First-principles data

- Ba5In4Te4S7 [Imm2]: r2SCAN and r2SCAN+rVV10 frequency of the highest polar LO mode 356 cm⁻¹
- 4H-SnS2 [P63mc]: r2SCAN and r2SCAN+rVV10 frequency of the highest polar LO mode 359 cm⁻¹
- HgCd3S4 [P-43m]: r2SCAN and r2SCAN+rVV10 frequency of the highest polar LO mode 289 cm⁻¹
- TiPb$_{3}$O$_{5}$ [P2$_{1}$]: r²SCAN frequency of the highest polar LO mode 777 cm⁻¹
- RuOCl$_{2}$ [Immm]: r2SCAN+rVV10 and HSE06 frequency of the highest polar LO mode 964 cm⁻¹
- Cs$_{3}$BS$_{3}$ [P2$_{1}$/c]: r2SCAN and r2SCAN+rVV10 frequency of the highest polar LO mode 824 cm⁻¹
- RbLiCrO4 [P31c]: r²SCAN frequency of the highest polar LO mode 993 cm⁻¹
- Te$_{2}$O$_{5}$ [P2$_{1}$]: r²SCAN frequency of the highest polar LO mode 827 cm⁻¹
- Ca$_{3}$BO$_{3}$P [P6$_{3}$/mmc]: r²SCAN frequency of the highest polar LO mode 1353 cm⁻¹
- Sn3(PO4)2 [P21/c]: r²SCAN frequency of the highest polar LO mode 1154 cm⁻¹
- Mn2OF3 [Imma]: r2SCAN+U and HSE06 frequency of the highest polar LO mode 687 cm⁻¹
- Nb$_{2}$ZnBa$_{3}$O$_{9}$ [P-3m1]: r²SCAN frequency of the highest polar LO mode 787 cm⁻¹
- WY$_{2}$O$_{6}$ [P2$_{1}$2$_{1}$2$_{1}$]: r²SCAN frequency of the highest polar LO mode 842 cm⁻¹
- Al$_{2}$SiTe [I-42d]: r2SCAN and r2SCAN+rVV10 frequency of the highest polar LO mode 489 cm⁻¹
- K2Al2O3F2 [C2/m]: r²SCAN frequency of the highest polar LO mode 1022 cm⁻¹
- Li$_{2}$AlO$_{4}$B [P2$_{1}$/c]: r²SCAN frequency of the highest polar LO mode 1473 cm⁻¹
- CrFeZnO$_{4}$ spinel [Imma]: r2SCAN+U and HSE06 frequency of the highest polar LO mode 676 cm⁻¹
- Ag$_{2}$SeO$_{3}$ [P2$_{1}$/c]: r²SCAN frequency of the highest polar LO mode 757 cm⁻¹
- Sr4Ta2O9 [P63/m]: r²SCAN frequency of the highest polar LO mode 802 cm⁻¹
- RhSeF [P3m1]: r2SCAN and r2SCAN+rVV10 frequency of the highest polar LO mode 365 cm⁻¹
- TmCuS2 [Pnma]: r²SCAN frequency of the highest polar LO mode 373 cm⁻¹
- Tl2AgI3 [R-3]: r2SCAN and r2SCAN+rVV10 frequency of the highest polar LO mode 134 cm⁻¹
- CaLa2PdO6 [P21/c]: r²SCAN frequency of the highest polar LO mode 647 cm⁻¹
- CoRb$_{2}$O$_{3}$ [Cmce]: r2SCAN+U and HSE06 frequency of the highest polar LO mode 745 cm⁻¹